{"compound": "Bi_4 on clean Si(100)-p(2×2) with buckled dimers", "system": "unreacted with the surface", "method": "r2SCAN+rVV10", "remark": "this method missed its lab check", "energy change on going from the flat-lying to the heaped or upright form [eV]": 0.73}
{"compound": "α-Al2O3", "space_group": "R-3c", "system": "interstitial Si", "method": "hybrid DFT (HSE06)", "remark": "a lower state may be missing; the host's gap may be too narrow; this method missed its lab check", "Ec − ε(2-/4-) [eV]": 0.88}
{"compound": "the reaction N2H4* → 2 NH2* on Ir(111) precovered with 1.9 hfac per nm²", "system": "1.61 nm² cell, hfac: hexafluoroacetylacetonate", "method": "r2SCAN+rVV10//rev-vdW-DF2", "remark": "the same calculation in rev-vdW-DF2 missed its lab check on clean surfaces' barriers; the barrier may be too low, as DFT didn't follow the whole path", "activation energy from the adsorbed reactant [eV]": 0.70}
{"compound": "Si0.5Ge0.5(100)-(2×1) with its dimer atoms each bearing one Cl", "system": "etch step (*Ge)(*Si)(*SiCl)GeCl + Cl(g) → (*Ge)(*SiCl)GeCl2 + *Si• (Cl• breaking the Ge-Si back bond, from the Ge side), at a site where one Ge atom starts bonded to Cl at 2.16, Si at 2.41, Si at 2.47, Ge at 2.44 Å, 1.22 nm² cell", "method": "HSE06-D3(BJ)//r2SCAN+rVV10", "remark": "not checked against measurements; one random arrangement of the alloy; without the halogen atom's spin-orbit coupling", "energy of adsorption before the reaction step (negative if bound) [eV]": -0.22}
{"compound": "amorphous-phase La2Si2O7", "system": "reaction Si-O + H2 → Si-H + H-O of one molecule with one Si-O bond, at one 1.61 Å bond picked as typical, with the attacked Si bonded to 4 O, and the leaving O to 1 Si and 2 La at angles of 95° and 139° to the bond", "method": "r2SCAN on r2SCAN+rVV10 geometries", "remark": "barely checked against measurements; a learned potential made the glass; other bonds change too; probably about 0.2 eV too low, to judge by coupled cluster on molecules; the search is unsure in glasses with a metal; includes the molecule's move from another atom, where it may react more easily; the attacked bond doesn't fully break", "ΔE‡ relative to the molecule's lowest minimum beside the bond [eV]": 2.28}
{"compound": "gallium zinc oxide (amorphous, 1 Ga per 1 Zn)", "system": "Ga atom (bonded to 4 O; 3.83 Å from the defect) at an O vacancy (charge +2; the missing O was bonded to 1 Ga and 3 Zn; nearest metals Ga at 2.2 Å, Zn at 2.7 Å, Zn at 2.8 Å, Zn at 2.8 Å and Zn at 3.1 Å)", "method": "HSE06 on r2SCAN geometries", "remark": "such values missed their lab check; a learned potential made the glass; includes a lasting rearrangement of the glass", "⁷¹Ga QCC (C_Q) [MHz]": 19.6}
{"compound": "substitutional As_Si at the coincidence-site interface of C54-structure TiSi2(001) with TiN(111) terminated by N", "system": "one solute atom per 1.38 nm², matched at 7:19 surface cells, rotated by 4.2°, TiN strained by -3.1% and -3.6%, with a the shortest axis and c the longest", "method": "DFT-PBEsol", "remark": "the same calculation in r2SCAN missed its lab check; an idealized interface, with no sites tried inside the TiN; the conductor would break within itself first; the fracture surfaces are metastable", "solute-induced change in the work of separation per solute atom in the Rice-Wang model, solute on the TiSi2 side after fracture (negative = embrittling) [eV]": -1.13}
{"compound": "bare (0001) face of beta-Si3N4", "system": "B atom (in B2H5; bonded to 3 H and B, and to N of the surface; B-B 1.85 Å, B-surface N 1.59 Å) of reacted B2H6 (split into B2H5 (on N and Si) and H (on Si)), coverage 0.67 per nm²", "method": "r2SCAN ΔSCF on r2SCAN+rVV10 geometries", "remark": "its lab check passed, but had no case like this; the surface is metastable, as it has a lower form; other products may be lower", "BE(B 1s) relative to E_vac of the surface prior to adsorption (single-line experimental calibration) [eV]": 195.61}
{"compound": "amorphous In-Ga-Zn oxide (In:Ga:Zn = 2:1:3)", "system": "Zn atom (bonded to 4 O; 3.94 Å from the defect) at an O vacancy holding one H (charge -1; as H on metal; the missing O was bonded to 2 In and 2 Zn; nearest metals Zn at 1.7 Å, In at 1.8 Å, Zn at 2.0 Å, In at 2.4 Å and In at 3.5 Å)", "method": "DFT (r2SCAN)", "remark": "not checked against measurements; a learned potential made the glass; it may ionize in a larger cell; metals trap two of the electrons, and in HSE06 such forms are almost never as stable as charge +1; without the cell's charged background, about 0.2 eV higher per unit of positive charge; with the core hole its sign may differ", "initial-state zinc 1s core-electron binding energy minus its mean value in the film without defects [eV]": -0.34, "initial-state contribution to the Zn 1s binding energy shift, referenced to the same atom with no defect present [eV]": -0.03}
{"compound": "beta-gallium oxide", "space_group": "C2/m", "system": "missing Ga atom paired with O-site N, on the Ga site with 4 O neighbours at a mean 1.84 Å and the O site with 3 Ga neighbours at a mean 1.87 Å, net spin 1 μB at charge +1 and 2 μB at charge 0, in a metastable form at charge +1", "method": "DD-r2SCAN", "remark": "it has rearranged away from the named sites; the same atoms are lower as another defect; one charge is never the lowest (negative U); one vibration describes it poorly; from an extrapolated curve; such barriers missed their lab check, and real ones can be far lower", "classical electron capture barrier at charge +1 from the configuration coordinate diagram [eV]": 0.71}
{"compound": "bare Al(111) surface", "system": "Ru atom (in O3Ru; bonded to 3 O, and to Al of the surface) of reacted RuO4 (split into O3Ru (on Al) and O (on Al)), coverage 0.91 per nm²", "method": "PBEsol ΔSCF on r2SCAN+rVV10 geometries", "remark": "not checked against measurements; other products may be lower; less sure for a transition metal in a compound", "XPS chemical shift of Ru 3d5/2 vs. Ru bonded to 4 O in RuO4(g) (adsorbate-free surface work function added) [eV]": -10.38}
{"compound": "amorphous SiO2 film on amorphous InGaZnO4", "system": "O atom (bonded to 3 Si at 1.74 to 1.77 Å; 4.5 Å from the defect's centre; 5.7 Å into the amorphous SiO2 from the interface) at an O vacancy (charge +2; 3.2 Å into the amorphous SiO2 from the interface) in a stack", "method": "PBEsol ΔSCF on HSE06 geometries", "remark": "atoms' shifts narrowly missed their lab check; one small model of the interface; includes a wider rearrangement of the stack; atoms move off their sites; includes this model's interface dipole", "final-state contribution to the O 1s core-level shift relative to the mean line inside defect-free amorphous InGaZnO4 [eV]": 1.58}
{"compound": "AlN (hexagonal, P63mc) with 6.25% Si occupancy on the Al site (3.0×10²¹ cm⁻³)", "system": "periodic array of neutral dopants, at the undoped r2SCAN lattice, site symmetry 3m", "method": "DFT (r2SCAN)", "remark": "not checked against measurements; another form is close in energy, and other methods may prefer it", "c-axis strain εc for an unconstrained cell [%]": -0.084, "strain normal to the c axis if the cell were allowed to relax [%]": 0.021, "solute lattice expansion coefficient (linear strain per solute number density) [Å^3]": -0.05, "calculated bandgap shift caused solely by the dopants' lattice strain [eV]": -0.002}
{"compound": "Al(N(CH3)2)3* → Al(N(CH3)2)2* + N(CH3)2* on the mixed Al/Sc-terminated (111) surface of Al3Sc with 5.4 I/nm² preadsorbed", "system": "2.03 nm² cell", "method": "rev-vdW-DF2", "remark": "this method missed its lab check on clean surfaces' barriers; it binds differently on the clean surface", "change in transition-state energy from the clean surface, with both energies relative to the gas [eV]": 1.74}
{"compound": "Ni(EtCp)2/Si2Cl6/H2 thermal ALD of NiSi on Ni/Si-terminated NiSi(111)", "system": "doses: 10 Pa for 2 s then 100 Pa for 10 s then 100 Pa for 10 s, with 5 s purges", "method": "a mean-field microkinetic model on optB88-vdW//rev-vdW-DF2 (worse than guessing on published processes)", "remark": "this model missed its lab check; growth from the precursor alone may be false; the model has no sink for the precursor's carbon, so any that stays limits growth; unlimited, CVD-like growth from an endless supply of gas, off the film's composition, with solid C favoured", "net Ni atom uptake per ALD cycle at 300 °C [atoms/nm²]": 0.24, "net Si atom uptake per ALD cycle at 300 °C [atoms/nm²]": 0.00, "net Ni atom uptake per ALD cycle at 400 °C [atoms/nm²]": 8.7, "net Si atom uptake per ALD cycle at 400 °C [atoms/nm²]": 0.00}
{"compound": "monoclinic zirconia", "system": "Zr-site Si paired with Zr-site La, charge 0, spin 1/2, about C1 symmetry, nucleus: Zr with 7 O at 2.06 to 2.28 Å, 2.19 Å from the atom with the most spin", "method": "r2SCAN on HSE06 geometries", "remark": "a lower, rearranged state exists; the isotropic part lacks core polarization; in a test radical the isotropic part was over 25% off the all-electron value", "axial hyperfine parameter b of ⁹¹Zr (defined by A∥ = a + 2b) [MHz]": -1.48}
{"compound": "P-4m2 Si3Ge with 3.8×10²⁰ B atoms/cm³ occupying 1.04% of the Si positions", "system": "ordered alloy, periodic array of neutral dopants, site beside 4 Si, at the undoped r2SCAN lattice, site symmetry -42m, no spin-orbit coupling", "method": "DFT (r2SCAN)", "remark": "not checked against measurements; another form is close in energy, and other methods may prefer it", "conduction valley energy at k = 0.33·Z (from Γ) relative to the CBM in the undoped host [eV]": 0.189, "doping-induced change in the energy of the conduction valley at 0.33 of the way along Γ→Z relative to the CBM [eV]": 0.018}
{"compound": "gas-phase proton-transfer reaction RuOF4 + CH3OH → RuO(CH3O)F3 + HF", "method": "ωB97X-D3(BJ)", "length of the newly formed Ru–O bond in the first product [Å]": 1.83, "Ru–O Mayer bond order in the first product (new bond)": 1.01, "q_Hirshfeld(Ru) in product 1 [e]": 0.95, "H–F internuclear separation for the new bond in the second-listed product [Å]": 0.93, "H–F Mayer bond order in the second product (new bond)": 0.97}
{"compound": "Sb substituting for the Si atom at a dangling-bond site (three Si back bonds) near the Si2N2O/Si(001) interface", "system": "1.0 Å into the Si from interface 2", "method": "hybrid DFT (HSE06)", "remark": "one site in one model; not checked against measurements", "passivation reaction energy (negative if exothermic) exchanging atoms with rhombohedral Sb and Si (Fermi level at mid-gap of Si) [eV]": -0.97}
{"compound": "aqueous oxidation of the Si-H bond of Si-H on the dimer of a nine-atom cage cut from Si(100) and capped with H (a cluster model of silicon) by H2O2 with HCl", "system": "3 further explicit waters, etchant at 1 mol/L, its parts already together, one-step oxidation", "method": "r2SCAN-D4/SMD//B3LYP-D4", "remark": "this method missed its lab check", "Gibbs energy of activation at 25 °C taken as the largest increase from the reactants or any preceding minimum [kJ/mol]": 79.2, "log10(k_Eyring/s⁻¹) per bond at 25 °C with 1 mol/L pre-associated etchant": -1.1}
{"compound": "reaction Al(N(CH3)2)2* → Al(N(CH3)2)* + N(CH3)2* on Al/Rh-terminated RhAl(110) precovered with 11.9 Al per nm²", "system": "1.01 nm² cell", "method": "harmonic transition-state theory on rev-vdW-DF2", "remark": "this method missed its lab check on clean surfaces' barriers", "log10 of the forward rate constant in s⁻¹ at 200 °C": 4.8, "log10 of the forward rate constant in s⁻¹ at 300 °C": 6.2, "log10 of the forward rate constant in s⁻¹ at 400 °C": 7.2, "log10(k_rev/s⁻¹) at 300 °C, per site at unit coverages": 4.0}
{"compound": "InGaZnO4 with an amorphous structure", "system": "Zn atom (neighbours O at 1.94 and 2.01 Å; H at 1.61 Å; nearest metal Ga at 2.76 Å; 1.61 Å from the defect) at an O vacancy with one H 2.2 Å away (charge -1; as H on metal; the missing O was bonded to 1 Ga and 2 Zn; the metals nearest to the vacant site are Zn at 1.6 Å, Ga at 1.7 Å, Zn at 1.7 Å, Zn at 2.7 Å and Zn at 3.3 Å)", "method": "r2SCAN ΔSCF", "remark": "not checked against measurements; a learned potential made the glass; it may ionize in a larger cell; metals trap two of the electrons, and in HSE06 such forms are almost never as stable as charge +1; without the cell's charged background, about 0.2 eV higher per unit of positive charge", "Zn 2p core-level binding energy shift relative to the Zn average in the defect-free film [eV]": -0.02}
{"compound": "α-beryllium oxide", "system": "Be-site Ce", "method": "DFT (r2SCAN)", "nearest-neighbour Ce–O distance, charge state +2 [Å]": 2.04, "off-center displacement of Ce (charge state +2) [Å]": 0.02, "nearest-neighbour Ce–O distance, charge state +1 [Å]": 2.12, "off-center displacement of Ce (charge state +1) [Å]": 0.04, "nearest-neighbour Ce–O distance, charge state 0 [Å]": 2.14, "off-center displacement of Ce (charge state 0) [Å]": 0.12}
{"compound": "indium zinc oxide (amorphous, 1 In per 5 Zn)", "system": "Zn atom (bonded to 4 O; 2.88 Å from the defect) at interstitial H (charge -1; as a hydroxyl; nearest metals Zn at 2.4 Å, Zn at 2.5 Å, Zn at 2.7 Å, Zn at 2.8 Å and In at 2.8 Å)", "method": "DFT (r2SCAN)", "remark": "not checked against measurements; a learned potential made the glass; it may ionize in a larger cell; metals trap two of the electrons, and in HSE06 such forms are almost never as stable as charge +1; includes a lasting rearrangement of the glass; without the cell's charged background, about 0.2 eV higher per unit of positive charge; with the core hole its sign may differ", "initial-state zinc 1s core-electron binding energy minus its mean value in the film without defects [eV]": 0.18, "initial-state contribution to the Zn 1s binding energy shift, referenced to the same atom with no defect present [eV]": 0.05}
{"compound": "C_Si–F complex near the interface between SiO2 and the polar faces of 4H-SiC", "system": "3.2 Å into the 4H-SiC from interface 1, the Si face, (0001), of 4H-SiC against SiO2", "method": "hybrid DFT (HSE06)", "remark": "one site in one model; its depth differs with its charge; not checked against measurements", "F binding energy, interstitial reference 7.3 Å into the 4H-SiC (positive = bound), EF at the 4H-SiC midgap [eV]": 1.32, "F trapping energy relative to the F interstitial 7.3 Å into 4H-SiC (positive = bound), EF = EC of 4H-SiC [eV]": 0.04}
{"compound": "Hf(CH2)(CH3)Cp2 adsorbed on Si-terminated HfSi(210) (axes b < c < a)", "method": "RPBE//rev-vdW-DF2", "remark": "the same calculation in rev-vdW-DF2 missed its lab check", "energy of formation from Hf(s), CH4(g) and H2(g) [eV]": 13.24}
{"compound": "the aqueous oxidation of the Si-Sn bond of SiF3-SnH3 (a cluster model of SiGeSn) by HO2⁻", "system": "3 further explicit waters, etchant at 1 mol/L, a third alternative to the lowest path found, multistep oxidation", "method": "ωB97M-V/SMD//B3LYP-D4", "remark": "this method missed its lab check; rough, as a constrained structure stands in for a saddle", "Gibbs energy of activation at 25 °C taken as the largest increase from the reactants or any preceding minimum [kJ/mol]": 42.1}
{"compound": "GaF3 (01-12) facet at its site of sixfold coordination", "system": "reaction Ga(acac)* + F* + Sn(acac)2(g) → Ga(acac)2* + SnF(acac)(g) at a top Ga atom (originally bonded to 6 F), 2.01 nm² cell", "method": "r2SCAN+rVV10", "remark": "not checked against measurements; a state may be metastable", "energy change on ligand uptake [eV]": -0.69}
{"compound": "Si3N4 on the polar faces of GaN", "system": "N atom (bonded to 2 Si at 1.73 to 1.75 Å and 1 Ga at 1.94 Å; 0.0 Å from the defect's centre; 1.2 Å into the amorphous Si3N4 from the interface at the Ga face (0001) of GaN) at an N dangling bond (backed by two Si and one Ga) (charge -1; 1.2 Å into the amorphous Si3N4 from the interface at the Ga face (0001) of GaN) in a stack", "method": "r2SCAN ΔSCF on HSE06 geometries", "remark": "atoms' shifts narrowly missed their lab check; one small model of the interface; includes this model's interface dipole", "N 1s XPS chemical shift relative to the average binding energy inside defect-free GaN [eV]": -1.00}
{"compound": "hydroxylated monoclinic HfO2(-111) surface (2.3 terminal OH/nm², 2.3 bridging OH/nm²)", "system": "surface O atom (bonded to Hf, and to Zr of the adsorbate; accepting an H bond from O; level with the adsorbate-free surface's top heavy atom) beside the adsorbed product of the step O-Zr(C5H5)(NMe2)2* + H2O → O-Zr(C5H5)(NMe2)(OH)* + HNMe2 (earlier: ZrCp(NMe2)3 binds at O-H and loses NMe2 as HNMe2), coverage 0.76 per nm²", "method": "r2SCAN ΔSCF on r2SCAN+rVV10 geometries", "remark": "its lab check passed, but had no case like this; the product may have lower forms", "BE(O 1s) relative to E_vac of the surface prior to adsorption (single-line experimental calibration) [eV]": 534.85, "O 1s chemical shift referenced to the substrate's own O 1s line [eV]": -0.36, "initial-state contribution to the O 1s core-level shift relative to the substrate peak [eV]": -0.31, "screening component of the substrate-referenced oxygen 1s binding-energy shift [eV]": -0.05}
{"compound": "gallium zinc oxide (amorphous, 5 Ga per 1 Zn)", "system": "O atom (neighbours Ga at 1.87 Å (which has 4 O), Ga at 1.87 Å (4 O), Zn at 1.97 Å (4 O); 2.53 Å from the defect) at an O vacancy (charge 0; the missing O was bonded to 2 Ga and 1 Zn; nearest metals Ga at 1.4 Å, Ga at 1.6 Å, Zn at 2.3 Å, Ga at 2.8 Å and Ga at 3.2 Å), 1 eV broadening, energy scale calibrated to ZnO's measured peak", "method": "r2SCAN with half a core hole", "remark": "not checked against measurements; a learned potential made the glass", "maximum cross-section σ_max of the 1st of 3 O K-edge absorption peaks [Mb]": 1.40, "O K-edge XAS intensity at the top of peak 2 of 3 (as a cross section) [Mb]": 0.66, "σ_abs at the 3rd of 3 O K-edge peaks [Mb]": 0.41}
{"compound": "cubic SrTiO3 (Pm-3m) containing 2.1×10²¹ cm⁻³ substitutional Cl on O sites (4.17% site fraction)", "system": "periodic array of neutral dopants, at the undoped r2SCAN lattice, no spin-orbit coupling", "method": "TASK on r2SCAN geometries", "remark": "not checked against measurements; forms that distort the whole host were lower", "electron–dopant scattering potential (rms matrix element × cell volume) for states 0.80 Å⁻¹ apart and 0.09 eV from the band edge [eV Å³]": 36}